Calculated properties

According to r²SCAN, the lithium europium aluminum oxide LiEuAlO₃ (space group Cc) has a volume of 12.9 Å³ per atom.
According to r2SCAN+rVV10, the nickel gallium sulfide Ni₂Ga₂S₅ (space group P-3m1) has a ΔEf of -0.69 eV per atom.
According to r²SCAN, the lutetium yttrium hydride LuY₂H₄ (space group P-3m1) has a net magnetization of 0.17 μB per atom.
According to r2SCAN+U fit to orders, mean field, the potassium nickel oxide KNiO₂ (space group P2₁2₁2₁) (transition: Néel) has a molecular-field Néel point (fit to ordered spin states) of 762 K.
At the r2SCAN+rVV10 level, NaOsTeO₆ (space group P2/c) shows a max. atomic moment of 1.12 Bohr magnetons, a volume magnetization μ0M of 0.00 T and a ferromagnetic stabilization energy relative to the lowest competing magnetic order of -134 meV per magnetic atom.
According to HSE06, Sc2RhAgBi2 (space group P-4m2) has a calculated energy gap of 0.19 eV.
According to r2SCAN+U, BaSrMnWO₆ (space group F-43m) has a ρ_calc of 6.89 g/cm3 and an energy above the lowest-energy combination of other phases of 19 meV per atom.
According to r2SCANh, SrAlGeH (space group P-3m1) has a net magnetization of 0.00 μB per atom.
According to PBE linear response, Monte Carlo, Co2TaGa (space group Fm-3m) (transition: Curie) has a linear-response Curie temperature TC of 439 K.
According to HSE06, the rhodium bismuth arsenide RhBiAs (space group P2₁/c) has a calculated energy gap of 0.00 eV.
According to HSE06, CsKSe (space group Pnma) has a calculated min. direct gap of 3.19 eV.
When Fe3Se4 (γ) is measured, the formation enthalpy is -212.1 kJ/mol (298.15 K, direct synthesis calorimetry). According to r²SCAN, the iron selenide Fe₃Se₄ (space group P-42m) has a ΔEf of -0.40 eV per atom.